{"formula": "Ge6Se5Te", "sg": "C2/m", "case": "at 2 GPa", "xc": "HSE06", "calculated smallest direct gap [eV]": 0.193}